Within GGA-PBEsol, P→Al substitution (P in place of Al) at the Σ3 (111)[11̄0] symmetric tilt GB in CsCl-structure RuAl (Γ = 1/0.62 atoms/nm²) (remark: not checked against measurements; the fracture surfaces are metastable) is found to have a change in Griffith work of interfacial separation per solute atom (Rice-Wang, negative if embrittling), solute at the energetically preferred site on either fracture surface of -1.07 eV.
S substituting for Co at the coincidence interface of B20 CoSi(001) with two sheets of graphene (0.77 nm² per solute atom, 4:15 coincidence of surface unit cells, 15° in-plane rotation, strain in graphene of 0.8% and -3%) was studied in r2SCAN+rVV10 (remark: the same calculation in r2SCAN missed its lab check; an idealized interface, with no sites tried inside the graphene; may not be fully relaxed; the host has moments that may be an artifact; the interface was relaxed in a higher electronic state; a lower, rearranged form isn't counted), where its effect of solute on work of separation, per solute atom, Rice-Wang (positive = cohesion-enhancing, negative = embrittling), CoSi-side fracture surface carrying the solute equals -0.82 eV and its W_sep(segregated) − W_sep(clean) per unit area, solute on the CoSi fracture surface equals -0.17 J/m2.
P solute at a Σ17 [001](410) symmetric tilt GB in fcc Cu (Γ = 1/0.79 atoms/nm²) was studied in RPBE (remark: only its sign in r2SCAN was checked against measurements), where its Rice-Wang ΔW_sep per solute, no solute migration to a better surface site after cleavage (< 0 embrittling) equals -0.65 eV.
Pd-doped Σ5 (210)[001] symmetric tilt grain boundary of bcc Mo (Γ = 1/0.89 atoms/nm²) was studied in RPBE (remark: only its sign in r2SCAN was checked against measurements), where its change in Griffith work of interfacial separation per solute atom (Rice-Wang, negative if embrittling), solute at the energetically preferred site on either fracture surface equals -0.96 eV.
Within RPBE, chlorine substituted for molybdenum at the (112)[11̄0] symmetrical tilt grain boundary in C11b-structured MoSi₂ (Γ = 1/0.82 atoms/nm²) (remark: not checked against measurements) is found to have a change in Griffith work of interfacial separation per solute atom (Rice-Wang, negative if embrittling), solute at the energetically preferred site on either fracture surface of -4.76 eV.
Within RPBE, N_i at the tetragonal WSi₂(110)/Ta-terminated WC-type TaN(0001) coincidence-lattice interface (1 solute per 0.71 nm², 4:9 surface unit cell match, twist angle 0.2°, TaN strain 3.1% and 2.3%) (remark: the same calculation in r2SCAN missed its lab check; an idealized interface, with no sites tried inside the TaN; the conductor would break within itself first) is found to have an effect of solute on work of separation, per solute atom, Rice-Wang (positive = cohesion-enhancing, negative = embrittling), WSi₂-side fracture surface carrying the solute of -0.19 eV.
Within GGA-PBEsol, Cu on the Al sublattice at the Σ5 (310)[001] symmetric tilt GB of Cu3Au-type Al₃Sc (Γ = 1/1.06 atoms/nm²) (remark: not checked against measurements) is found to have a change in Griffith work of interfacial separation per solute atom (Rice-Wang, negative if embrittling), solute at the energetically preferred site on either fracture surface of 0.38 eV.
Within RPBE, Mo-site Cu at the commensurate tetragonal MoSi₂(110)/TiN(111) heterointerface, Ti-terminated on the TiN side (1 solute per 0.71 nm², 4:9 surface unit cell match, twist angle 0.1°, TiN strain 0.9% and 0.6%) (remark: the same calculation in r2SCAN missed its lab check; an idealized interface, with no sites tried inside the TiN; the conductor would break within itself first) is found to have an effect of solute on work of separation, per solute atom, Rice-Wang (positive = cohesion-enhancing, negative = embrittling), TiN-side fracture surface carrying the solute of 0.41 eV.